Computed values

Li2Au2La in I4/mmm, #139 (+0.8% biaxial strain parallel to (001)) was studied in WC, where its near-Fermi-level density of states (DOS, window half-width ≈ 0.2 eV) equals 0.486 states/eV per atom.